First-principles data

When rock-salt TiC is calculated with DFT-LDA, the density of states within about 0.2 eV of the Fermi level is 0.150 states/eV per atom and the mean Fermi velocity is 5.533 10⁵ m/s.